Calculated properties

Q: What does r2SCAN+U give for Co1 H1 Mn1 O4 [Pm, monoclinic]?
A: The V/N is 8 Å³ per atom.

Task: estimate the r2SCAN+rVV10 result for Au3 C1 O5 [P$\bar{1}$, triclinic].
Answer: V/N 14 Å³ per atom

Task: estimate the r2SCAN+rVV10 result for Cs2KCl3 [Cmcm].
Answer: V/N 34 Å³ per atom

Task: estimate the r2SCAN result for the osmium beryllium silicide OsBeSi [P4/nmm, tetragonal].
Answer: V/N 12 Å³ per atom